Calculated properties

HSE06+D3(BJ) run on ZrMo2Se4Te2 in Cm finished: density of states within about 0.2 eV of the Fermi level = 0.355 states/eV per atom